Computed values

With PBEsol on HSE06 geometries, we obtain for the Rh_Hf defect in monoclinic hafnium oxide (charge -2, spin 1/2, about C1 symmetry, nucleus: O with 2 Hf at 1.98 Å and 1 Rh at 2.20 Å, 2.2 Å from the atom with the most spin) an isotropic ¹⁷O hyperfine coupling a of -56.0 MHz, an axial ¹⁷O hyperfine coupling b (A∥ = a + 2b) of -17.4 MHz, a quadrupole coupling eQVzz/h of ¹⁷O of -1.90 MHz and a net spin on the atom (in its Voronoi cell) of 0.110 electrons.

Calculations on a vacancy of O next to a vacancy of O in theta-Al2O3 (space group C2/m) (charge -1, spin 1/2, on the O site with 3 Al at a mean 1.83 Å and the O site with 3 Al at a mean 1.79 Å, about C1 symmetry, nucleus: O with 3 Al at 1.79 to 1.87 Å, 4.2 Å from the atom with the most spin) with HSE06 yield an isotropic ¹⁷O hyperfine coupling a of -38.5 MHz, an axial ¹⁷O hyperfine coupling b (A∥ = a + 2b) of -2.90 MHz, a quadrupole coupling eQVzz/h of ¹⁷O of 2.53 MHz, a field-gradient asymmetry η of 0.04, a net spin on the atom (in its Voronoi cell) of 0.023 electrons and a net s spin on the atom (in its PAW sphere) of 0.004 electrons.